Computed values

crystal & space group & case & theory & remark & magnetic moment [μB per atom] \\
\hline
CaMnS2 & I4_1/amd, no. 141 & - & DFT (PBE) & - & 0.0 \\
Nb3Cr2N5 & C2/m, no. 12 & - & DFT (r2SCAN) & - & 0.6 \\
CuNiMn4O8 & F-43m, no. 216 & - & DFT (PBEsol) & - & 0.8 \\
Co3Ni2Ge2Si3 & Cmmm, no. 65 & - & PBE+D3(BJ) & - & 0.2 \\
CuGe2SnO5 & P3m1, no. 156 & - & DFT-LDA & - & 0.0 \\
BaCaRu2O6 & I-42m, no. 121 & cell parameters taken from SrCaRu2O6 & DFT (PBEsol) & - & 0.3 \\
Ti2Si3C3Sn2 & R3m, no. 160 & - & rev-vdW-DF2 & - & 0.1 \\
PdNi6 & Immm, no. 71 & - & DFT (PBEsol) & - & 0.6 \\
VSeTe & P3m1, no. 156 & cell parameters taken from NbSeTe & DFT-LDA & - & 0.3 \\
Mn2PCl & P3m1, no. 156 & FM state & DFT (PBE) & - & 1.6 \\
MnNiB2P2 & Pm, no. 6 & (010) in-plane biaxial strain of +1.2% & DFT (PBEsol) & - & 0.3 \\
VFe3N & Pm-3m & - & DFT (PBE) & doubtful & 0.5 \\
Ni2TiO4 & Fd-3m & - & WC & - & 0.6 \\
Mn2Fe2PtNi3 & Amm2 & +0.5% uniaxial strain along [100] & DFT (PBEsol) & - & 1.8 \\
K2AgFeF6 & Fm-3m & +2% uniaxial strain along [111] & PBE+U & not the ground state & 0.5 \\
LuCrO3 & Pnma, no. 62 & at a pressure of 3 GPa & DFT (PBEsol) & not the ground state & 0.6 \\